Calculated properties

formula	system	method	remark	result
Ag at the Σ9 (114)[1-10] symmetric tilt grain boundary in fcc Rh	0.82 solute atoms per nm²	DFT (r2SCAN)	this method missed its lab check	segregation energy from its most stable site in bulk Rh (negative if bound) (most stable site) -0.80 eV
Zn diffusion along the coincident-site Rh(111)/Al2O3(0001) heterointerface (Al-terminated α-Al2O3)	lattices matched 3:1 by surface cells, in-plane rotation 30°, Al2O3 lattice strained to fit by -2.2% and -2.2%	RPBE	the same calculation in r2SCAN missed its lab check; an idealized interface; the cell's two interfaces act on each other across the thin layer	segregation energy from its most stable site in bulk Rh (negative if bound) -0.25 eV